Computed values

Pd4Au3Sn in I4/mmm; r²SCAN; average Pd Bader charge -0.08 e; average Au Bader charge -0.20 e; average Sn Bader charge 0.92 e
InNbO$_4$ in No. 12; r²SCAN; average In Bader charge 2.03 e; average Nb Bader charge 2.86 e; average O Bader charge -1.22 e